Q: What does DFT (r2SCAN) give for a Zn atom (neighbours O at 1.95, 1.97 and 2.06 Å; nearest metal Zn at 2.70 Å; 1.8 Å from the defect) at an O vacancy (charge +1; the missing O was bonded to 1 Ga and 2 Zn; nearest metals Zn at 1.5 Å, Zn at 1.8 Å, Ga at 2.9 Å, Zn at 3.0 Å and Zn at 3.5 Å) in amorphous GaZnO_x (Ga/Zn = 1/5) (remark: a learned potential made the glass; it may ionize in a larger cell; this form is never the stable one in HSE06)?
A: The s-orbital spin population in the atom's PAW sphere is 0.035 electrons, the np↑ − np↓ within the atomic PAW sphere is 0.025 electrons and the d contribution to the atomic spin moment inside the PAW sphere is 0.029 electrons.

Task: estimate the LAK on r2SCAN geometries result for an O atom (neighbours In at 2.09 Å (which has 5 O), In at 2.20 Å (5 O), In at 2.23 Å (6 O), In at 2.30 Å (6 O); 2.4 Å from the defect) at an O vacancy (charge +1; the missing O was bonded to 2 In and 2 Ga; nearest metals Ga at 1.9 Å, In at 2.1 Å, Ga at 2.5 Å, In at 2.6 Å and Ga at 3.4 Å) in underdense amorphous InGaZnO₄ of density 5.53 g/cm³ (remark: a learned potential made the glass; this form is never the stable one in HSE06).
Answer: s-orbital spin population in the atom's PAW sphere 0.007 electrons and np↑ − np↓ within the atomic PAW sphere 0.046 electrons

Task: estimate the HSE06 on r2SCAN geometries result for an O atom (neighbours Ga at 1.82 Å (which has 4 O), Zn at 1.87 Å (4 O), Zn at 1.95 Å (5 O); 2.42 Å from the defect) at interstitial H (charge 0; as H on metal; nearest metals Zn at 1.6 Å, Zn at 1.8 Å, Zn at 2.4 Å, Zn at 3.2 Å and Zn at 3.3 Å) in In-Ga-Zn oxide (amorphous, 5:1:6 metal atomic ratio) (remark: a learned potential made the glass; the structure isn't a minimum in HSE06; this form is never the stable one in HSE06).
Answer: s-orbital spin population in the atom's PAW sphere 0.004 electrons and np↑ − np↓ within the atomic PAW sphere 0.112 electrons

Q: What does LAK on r2SCAN geometries give for a Zn atom (neighbours O at 1.94, 1.95, 2.05, 2.28 and 2.28 Å; nearest metal Zn at 2.76 Å; 4.37 Å from the defect) at an O vacancy (charge +1; the missing O was bonded to 2 Ga and 1 Zn; nearest metals Ga at 1.6 Å, Zn at 2.6 Å, Ga at 2.7 Å, Ga at 3.1 Å and Zn at 3.2 Å) in amorphous GaZnO_x (Ga/Zn = 1/1) (remark: a learned potential made the glass; this form is never the stable one in HSE06)?
A: The s-orbital spin population in the atom's PAW sphere is 0.003 electrons, the np↑ − np↓ within the atomic PAW sphere is 0.002 electrons and the d contribution to the atomic spin moment inside the PAW sphere is 0.001 electrons.

Q: What does LAK on r2SCAN geometries give for an In atom (neighbours O at 2.07, 2.14, 2.18, 2.20, 2.32 and 2.52 Å; nearest metal Ga at 3.00 Å; 4.19 Å from the defect) at an O vacancy (charge +1; the missing O was bonded to 1 In and 3 Ga; nearest metals In at 2.0 Å, Ga at 2.1 Å, Ga at 2.2 Å, Ga at 2.4 Å and Ga at 3.1 Å) in amorphous InGaO_x (In/Ga = 1/2) (remark: a learned potential made the glass; this form is never the stable one in HSE06)?
A: The s-orbital spin population in the atom's PAW sphere is 0.003 electrons, the np↑ − np↓ within the atomic PAW sphere is 0.002 electrons and the d contribution to the atomic spin moment inside the PAW sphere is 0.001 electrons.

Task: estimate the LAK on r2SCAN geometries result for a Ga atom (neighbours O at 1.85, 1.86 and 1.90 Å; H at 1.62 Å; nearest metal Ga at 2.83 Å; 1.62 Å from the defect) at an O vacancy holding one H (charge 0; as H on metal; the missing O was bonded to 2 Ga and 1 Zn; nearest metals Ga at 1.8 Å, Ga at 1.9 Å, Zn at 2.6 Å, Ga at 3.5 Å and Zn at 3.6 Å) in In-Ga-Zn oxide (amorphous, 1:3:2 metal atomic ratio) (remark: a learned potential made the glass; this form is never the stable one in HSE06).
Answer: s-orbital spin population in the atom's PAW sphere 0.045 electrons, np↑ − np↓ within the atomic PAW sphere 0.044 electrons and d contribution to the atomic spin moment inside the PAW sphere 0.000 electrons

Q: What does DFT (r2SCAN) give for an H atom (neighbours Zn at 1.75 Å (which has 4 O), Ga at 1.80 Å (4 O), In at 2.40 Å (4 O); nearest O at 2.52 and 2.55 Å) at an O vacancy holding one H (charge 0; as H on metal; the missing O was bonded to 2 In, 1 Ga and 1 Zn; nearest metals Zn at 1.9 Å, In at 1.9 Å, Zn at 2.7 Å, In at 2.7 Å and In at 3.5 Å) in In-Ga-Zn oxide (amorphous, 4:1:1 metal atomic ratio) (remark: a learned potential made the glass; it may ionize in a larger cell; this form is never the stable one in HSE06)?
A: The s-orbital spin population in the atom's PAW sphere is 0.010 electrons.

Q: What does LAK on r2SCAN geometries give for an In atom (neighbours O at 2.13, 2.13, 2.20, 2.21, 2.21 and 2.38 Å; nearest metal Zn at 2.94 Å; 4.74 Å from the defect) at an O vacancy (charge +1; the missing O was bonded to 1 Ga and 2 Zn; nearest metals Ga at 1.8 Å, Zn at 2.0 Å, Zn at 2.4 Å, Zn at 3.5 Å and Zn at 3.7 Å) in In-Ga-Zn oxide (amorphous, 1:1:2 metal atomic ratio) (remark: a learned potential made the glass; this form is never the stable one in HSE06)?
A: The s-orbital spin population in the atom's PAW sphere is 0.003 electrons, the np↑ − np↓ within the atomic PAW sphere is 0.003 electrons and the d contribution to the atomic spin moment inside the PAW sphere is 0.001 electrons.

Q: What does HSE06 on r2SCAN geometries give for an H atom (neighbours In at 2.03 Å (which has 5 O), In at 2.12 Å (5 O); nearest O at 2.20 and 2.54 Å) with the most spin in its sphere at interstitial H (charge 0; as H on metal; nearest metals In at 2.0 Å, In at 2.1 Å, Zn at 3.1 Å, In at 3.2 Å and In at 3.5 Å) in amorphous In-Zn oxide (In:Zn = 5:1) (remark: a learned potential made the glass; the structure isn't a minimum in HSE06; this form is never the stable one in HSE06)?
A: The s-orbital spin population in the atom's PAW sphere is 0.242 electrons.

Q: What does HSE06 on r2SCAN geometries give for a Ga atom (neighbours O at 1.88, 1.90 and 1.90 Å; nearest metal Ga at 2.83 Å; 1.98 Å from the defect) with the most spin in its sphere at an O vacancy (charge +1; the missing O was bonded to 3 Ga; nearest metals Ga at 2.0 Å, Ga at 2.4 Å, Ga at 2.5 Å, Ga at 3.1 Å and Zn at 3.5 Å) in amorphous Ga-Zn oxide (Ga:Zn = 5:1) (remark: a learned potential made the glass; this form is never the stable one in HSE06)?
A: The s-orbital spin population in the atom's PAW sphere is 0.201 electrons, the np↑ − np↓ within the atomic PAW sphere is 0.134 electrons and the d contribution to the atomic spin moment inside the PAW sphere is 0.004 electrons.

Task: estimate the DFT (r2SCAN) result for an H atom (neighbours Ga at 1.61 Å (which has 3 O); nearest O at 2.55 and 2.64 Å) at an O vacancy holding one H (charge 0; as H on metal; the missing O was bonded to 1 In and 2 Ga; nearest metals Ga at 1.9 Å, In at 2.6 Å, Ga at 2.7 Å, In at 3.0 Å and In at 3.6 Å) in In-Ga-Zn oxide (amorphous, 1:2:1 metal atomic ratio) (remark: a learned potential made the glass; this form is never the stable one in HSE06).
Answer: s-orbital spin population in the atom's PAW sphere 0.007 electrons

Q: What does LAK on r2SCAN geometries give for an O atom (neighbours Ga at 1.82 Å (which has 3 O), Ga at 1.88 Å (4 O), Zn at 2.01 Å (4 O); 1.62 Å from the defect) at an O vacancy (charge +1; the missing O was bonded to 3 Ga; nearest metals Ga at 1.5 Å, Ga at 2.2 Å, Ga at 2.6 Å, Zn at 3.3 Å and Ga at 3.3 Å) in amorphous Ga-Zn oxide (Ga:Zn = 2:1) (remark: a learned potential made the glass; this form is never the stable one in HSE06)?
A: The s-orbital spin population in the atom's PAW sphere is 0.006 electrons and the np↑ − np↓ within the atomic PAW sphere is 0.052 electrons.

Task: estimate the LAK on r2SCAN geometries result for an O atom (neighbours Zn at 1.93 Å (which has 4 O), Zn at 2.00 Å (4 O), In at 2.15 Å (6 O), In at 2.37 Å (6 O); H at 2.27 Å; 2.28 Å from the defect) at interstitial H (charge 0; as H on metal; nearest metals Zn at 1.7 Å, Ga at 2.5 Å, In at 2.8 Å, Ga at 2.9 Å and In at 2.9 Å) in amorphous In-Ga-Zn oxide (In:Ga:Zn = 3:2:1) (remark: a learned potential made the glass; this form is never the stable one in HSE06).
Answer: s-orbital spin population in the atom's PAW sphere 0.008 electrons and np↑ − np↓ within the atomic PAW sphere 0.222 electrons

Task: estimate the HSE06 on r2SCAN geometries result for a Zn atom (neighbours O at 1.92, 1.93 and 1.98 Å; nearest metal Zn at 2.72 Å; 2.02 Å from the defect) at an O vacancy (charge +1; the missing O was bonded to 4 Zn; nearest metals Zn at 1.9 Å, Zn at 1.9 Å, Zn at 2.0 Å, Zn at 2.4 Å and Zn at 3.4 Å) in amorphous InZnO_x (In/Zn = 1/2) (remark: a learned potential made the glass; it may ionize in a larger cell; this form is never the stable one in HSE06).
Answer: s-orbital spin population in the atom's PAW sphere 0.031 electrons, np↑ − np↓ within the atomic PAW sphere 0.034 electrons and d contribution to the atomic spin moment inside the PAW sphere 0.007 electrons

Q: What does HSE06 on r2SCAN geometries give for a Zn atom (neighbours O at 1.86, 1.99, 2.00 and 2.03 Å; H at 1.80 Å; nearest metal Zn at 3.00 Å; 1.8 Å from the defect) at an O vacancy holding two H (charge +1; as two H on metals; the missing O was bonded to 3 In and 1 Zn; nearest metals In at 2.2 Å, In at 2.2 Å, In at 2.5 Å, Zn at 2.6 Å and In at 3.3 Å) in amorphous In-Zn oxide (In:Zn = 2:1) (remark: a learned potential made the glass; the structure isn't a minimum in HSE06; this form is never the stable one in HSE06)?
A: The s-orbital spin population in the atom's PAW sphere is -0.015 electrons, the np↑ − np↓ within the atomic PAW sphere is -0.005 electrons and the d contribution to the atomic spin moment inside the PAW sphere is 0.080 electrons.

Task: estimate the DFT (r2SCAN) result for an In atom (neighbours O at 2.13, 2.13, 2.20 and 2.33 Å; nearest metal Zn at 3.07 Å; 2.05 Å from the defect) with the most spin in its sphere at an O vacancy (charge +1; the missing O was bonded to 3 In; nearest metals In at 2.1 Å, In at 2.3 Å, In at 3.0 Å, Zn at 3.4 Å and Zn at 3.4 Å) in In-Ga-Zn oxide (amorphous, 3:1:2 metal atomic ratio) (remark: a learned potential made the glass; it may ionize in a larger cell; this form is never the stable one in HSE06).
Answer: s-orbital spin population in the atom's PAW sphere 0.137 electrons, np↑ − np↓ within the atomic PAW sphere 0.077 electrons and d contribution to the atomic spin moment inside the PAW sphere -0.001 electrons

Task: estimate the DFT (r2SCAN) result for a Zn atom (neighbours O at 2.04, 2.05, 2.07, 2.19 and 2.20 Å; nearest metal Ga at 2.84 Å; 4.2 Å from the defect) at an O vacancy (charge +1; the missing O was bonded to 2 Ga and 2 Zn; nearest metals Zn at 1.7 Å, Ga at 1.8 Å, Ga at 2.2 Å, Zn at 2.9 Å and Ga at 3.6 Å) in amorphous GaZnO_x (Ga/Zn = 1/2) (remark: a learned potential made the glass; this form is never the stable one in HSE06).
Answer: s-orbital spin population in the atom's PAW sphere 0.003 electrons, np↑ − np↓ within the atomic PAW sphere 0.000 electrons and d contribution to the atomic spin moment inside the PAW sphere 0.001 electrons

Task: estimate the DFT (r2SCAN) result for an In atom (neighbours O at 2.03, 2.11, 2.15, 2.20 and 2.31 Å; H at 2.35 Å; nearest metal Zn at 2.85 Å; 2.35 Å from the defect) at interstitial H (charge 0; as H on metal; nearest metals Zn at 1.8 Å, Zn at 2.0 Å, In at 2.3 Å, In at 3.0 Å and Zn at 3.1 Å) in amorphous In-Zn oxide (In:Zn = 1:3) (remark: a learned potential made the glass; the structure isn't a minimum in HSE06; this form is never the stable one in HSE06).
Answer: s-orbital spin population in the atom's PAW sphere -0.003 electrons, np↑ − np↓ within the atomic PAW sphere -0.004 electrons and d contribution to the atomic spin moment inside the PAW sphere 0.004 electrons

Q: What does LAK on r2SCAN geometries give for a Zn atom (neighbours O at 1.90, 1.92, 2.00 and 2.23 Å; H at 1.76 Å; nearest metal Zn at 2.82 Å; 1.76 Å from the defect) at interstitial H (charge 0; as H on metal; nearest metals Zn at 1.7 Å, Zn at 1.8 Å, Ga at 2.9 Å, Ga at 3.0 Å and In at 3.1 Å) in amorphous In-Ga-Zn oxide (In:Ga:Zn = 1:4:1) (remark: a learned potential made the glass; the structure isn't a minimum in HSE06; this form is never the stable one in HSE06)?
A: The s-orbital spin population in the atom's PAW sphere is -0.010 electrons, the np↑ − np↓ within the atomic PAW sphere is 0.008 electrons and the d contribution to the atomic spin moment inside the PAW sphere is 0.066 electrons.

Task: estimate the DFT (r2SCAN) result for a Ga atom (neighbours O at 1.86, 1.87, 1.96 and 2.08 Å; H at 1.70 Å; nearest metal In at 3.08 Å; 1.7 Å from the defect) at an O vacancy holding two H (charge +1; as two H on metals; the missing O was bonded to 1 In, 1 Ga and 1 Zn; nearest metals Zn at 1.7 Å, Ga at 2.0 Å, In at 2.3 Å, Ga at 2.8 Å and Zn at 3.6 Å) in In-Ga-Zn oxide (amorphous, 2:1:1 metal atomic ratio) (remark: a learned potential made the glass; the structure isn't a minimum in HSE06; this form is never the stable one in HSE06).
Answer: s-orbital spin population in the atom's PAW sphere 0.012 electrons, np↑ − np↓ within the atomic PAW sphere 0.027 electrons and d contribution to the atomic spin moment inside the PAW sphere 0.014 electrons

Task: estimate the LAK on r2SCAN geometries result for an O atom (neighbours Ga at 1.80 Å (which has 4 O), Ga at 1.87 Å (3 O), Ga at 2.23 Å (5 O); 2.91 Å from the defect) at an O vacancy (charge +1; the missing O was bonded to 3 Ga; nearest metals Ga at 1.9 Å, Ga at 2.2 Å, Ga at 2.3 Å, Ga at 3.3 Å and Ga at 3.4 Å) in amorphous Ga2O3 (remark: a learned potential made the glass; this form is never the stable one in HSE06).
Answer: s-orbital spin population in the atom's PAW sphere 0.006 electrons and np↑ − np↓ within the atomic PAW sphere 0.091 electrons

Q: What does HSE06 on r2SCAN geometries give for an In atom (neighbours O at 2.08, 2.13, 2.16, 2.20 and 2.23 Å; nearest metal In at 3.08 Å; 4.96 Å from the defect) at an O vacancy holding one H (charge 0; as H on metal; the missing O was bonded to 3 In; nearest metals In at 2.1 Å, In at 2.5 Å, In at 2.5 Å, In at 3.3 Å and In at 3.6 Å) in amorphous In2O3 (remark: a learned potential made the glass; it may ionize in a larger cell; this form is never the stable one in HSE06)?
A: The s-orbital spin population in the atom's PAW sphere is 0.004 electrons, the np↑ − np↓ within the atomic PAW sphere is 0.002 electrons and the d contribution to the atomic spin moment inside the PAW sphere is 0.001 electrons.

Q: What does LAK on r2SCAN geometries give for an In atom (neighbours O at 2.07, 2.11, 2.12, 2.18 and 2.52 Å; nearest metal In at 3.10 Å; 2.43 Å from the defect) at an O vacancy (charge +1; the missing O was bonded to 4 In; nearest metals In at 2.1 Å, In at 2.3 Å, In at 2.4 Å, In at 2.4 Å and Zn at 3.3 Å) in amorphous InZnO_x (In/Zn = 1/1) (remark: a learned potential made the glass; it may ionize in a larger cell; this form is never the stable one in HSE06)?
A: The s-orbital spin population in the atom's PAW sphere is 0.006 electrons, the np↑ − np↓ within the atomic PAW sphere is 0.000 electrons and the d contribution to the atomic spin moment inside the PAW sphere is 0.002 electrons.

Task: estimate the LAK on r2SCAN geometries result for an In atom (neighbours O at 2.04, 2.13, 2.14, 2.17 and 2.33 Å; nearest metal Ga at 3.22 Å; 5.02 Å from the defect) at an O vacancy (charge +1; the missing O was bonded to 1 In and 2 Ga; nearest metals Ga at 1.7 Å, Ga at 1.9 Å, In at 2.6 Å, Ga at 3.1 Å and Zn at 3.4 Å) in In-Ga-Zn oxide (amorphous, 2:1:2 metal atomic ratio) (remark: a learned potential made the glass; this form is never the stable one in HSE06).
Answer: s-orbital spin population in the atom's PAW sphere 0.002 electrons, np↑ − np↓ within the atomic PAW sphere 0.003 electrons and d contribution to the atomic spin moment inside the PAW sphere 0.001 electrons